Calculations on the (11-20) surface of Be2Hf [P6/mmm] (7.5 Å film) with TM yield a calculated energy band gap of 0.00 eV.